Br-adsorbed Rh(111) (θ = 12.1 Br/nm², initially adsorbate-free surface) (0.75 nm² cell) was studied in r2SCAN+rVV10 (remark: a rebuilt layer, which a real surface needn't reach; from a provisional projection; r2SCAN+rVV10's magnetism here may be an artefact), where its mean ICOHP of the intact back bonds to Rh before the modification (surface Rh bonded to 1 Br of the added atoms) equals -1.27 eV and its mean ICOHP of the intact back bonds to Rh after the modification (surface Rh bonded to 1 Br of the added atoms) equals -1.23 eV.